Simulation summary

Task: estimate the hybrid DFT (HSE06) result for Ca on Sb's site in BiSbTe3 (space group P2/m) (an ordered alloy).
Answer: nearest-neighbor Ca-Te distance (charge state -1) 3.16 Å and Ca displacement from the ideal lattice site, charge state -1 0.06 Å